formula  system  method  r(F-C) at the TS, bond broken [angstrom]  lower-bound estimate of the imaginary harmonic frequency at the transition state [cm^-1]
bare monoclinic WO3(001)  etch step CHF3(g) → CHF2 (on 1 O) + F (on 1 W) (CHF3 breaking its C-F bond), 1.08 nm² cell  r²SCAN+rVV10  2.21  279
bare InP(110)  etch step CF4(g) → CF3 (on 1 P) + F (on 1 In) (CF4 breaking its C-F bond), 1.47 nm² cell  r²SCAN+rVV10  1.96  306